[r2SCAN on HSE06 geometries] wurtzite GaN in P63mc, Cu on Ga's site, charge +1, spin 3/2, about C3v symmetry, nucleus: Ga with 4 N at 1.94 to 1.96 Å, 6.37 Å from the atom with the most spin, mean of 6 alike (remark: the isotropic part lacks core polarization; in a test radical the isotropic part was over 25% off the all-electron value): isotropic ⁶⁹Ga hyperfine coupling a = -3.47 MHz, axial ⁶⁹Ga hyperfine coupling b (A∥ = a + 2b) = 0.36 MHz
[DD-r2SCAN] quartz (SiO2) in P3221, Re_Si defect, spin state with total moment 2 μB for defect charge +1 and 1 μB for defect charge 0: transition level above valence band (+1/0) = 5.46 eV, transition level below conduction band (+1/0) = 5.12 eV